With PBEsol, we obtain for Cr$_{2}$HfSi$_{4}$Ti$_{3}$ [Amm2] an electronic DOS in a window of about ±0.4 eV centered on the Fermi energy of 0.597 states/eV per atom and a Γ-point frequency of the computational cell's topmost phonon branch of 500.6 cm-1.
Calculations on Se$_{\mathrm{O}}$ (site 2 of 5) in O$_{7}$WY$_{3}$ [C222$_{1}$] (1/28 substitution) with HSE06 yield an electronic DOS in a window of about ±0.4 eV centered on the Fermi energy of 0.001 states/eV per atom.
With PBEsol, we obtain for Ba$_{2}$HfS$_{6}$Ti [P4mm] a mean atomic volume of 23.0 Å^3/atom.
With r2SCAN, we obtain for Ag$_{\mathrm{Cd}}$ in BeCdGe$_{2}$P$_{4}$ [I-4] (1/5 substitution) an energy of substitution of 1.26 eV.
With rVV10, we obtain for Br$_{6}$CdV$_{2}$ [C2/m] (remark: not the ground state; without LO-TO splitting) a highest Γ-point phonon frequency of 230 cm-1.
With PBEsol, we obtain for the (0001) surface of NiCu8Ga6 [R-3] (9.9 Å film) a vacuum work function of 4.27 eV.
With r2SCAN+rVV10, we obtain for the (11-20) face of As$_{2}$NiY$_{2}$ [P6$_{3}$/mmc] (8.1 Å thick layer) a conduction band minimum below the vacuum level of 3.59 eV.
With PET-OMAD-S (machine-learned potential), we obtain for SSn$_{2}$Te [Pmc2$_{1}$] a formation enthalpy of -0.35 eV atom⁻¹.
Calculations on AuIr$_{2}$Ta$_{2}$ [P4/mbm] with optB88-vdW (remark: doubtful: it includes the strain energy of another functional's geometry) yield a formation enthalpy of -0.43 eV atom⁻¹.
With PBEsol, we obtain for Mg$_{\mathrm{Al}}^{×}$ in Al$_{3}$GaMg$_{2}$O$_{8}$ [R3m] (56-site supercell, all Δμ = 0 relative to the elemental phases) a defect formation enthalpy ΔH$_{f}$ of 3.61 eV.
Calculations on Mg5Au6Ga [C2/m] with r2SCAN (remark: doubtful) yield an electronic DOS in a window of about ±0.4 eV centered on the Fermi energy of 0.312 states/eV per atom.
With r2SCAN, we obtain for Sn$_{\mathrm{Se}}^{×}$ in AgSe$_{3}$Sn$_{2}$Te [R-3m] (periodic cell with 28 atoms) an electronic DOS in a window of about ±0.4 eV centered on the Fermi energy of 0.305 states/eV per atom.